Calculated properties

At the PET-OMat-S (machine-learned potential) level, ZnCsP (No. 194) (remark: without LO-TO splitting) shows a highest Γ-point phonon frequency of 290 cm-1. According to DFT-HSE06, ordered K$_{0.5}$Na$_{0.5}$AgC$_2$N$_2$ (No. 10) (under 8 GPa) (remark: without LO-TO splitting) has a highest Γ-point phonon frequency of 2275 cm-1.